Computed values

| compound | space group | method | calculated energy gap including spin-orbit interaction [eV] |
|---|---|---|---|
| Co2Nb4PtSe12 | C2/m, no. 12 | HSE | 0.00 |